La-Rh-Pd compound La$_4$RhPd [P4/mcc] / PBEsol / E$_{form}$ -0.46 eV atom⁻¹
ZnSnCSe [I212121] / PBEsol / E$_{form}$ 0.28 eV atom⁻¹
ordered Hg$_{0.5}$Zn$_{0.5}$S$_{0.5}$Se$_{0.5}$ [P222$_1$] / WC (remark: doubtful: it includes the strain energy of another functional's geometry) / E$_{form}$ -0.45 eV atom⁻¹
InGaSe2 [Pmm2], sheet, 1 layer / MACE-MPA-0+D3(BJ) (machine-learned potential) / E$_{form}$ -0.48 eV atom⁻¹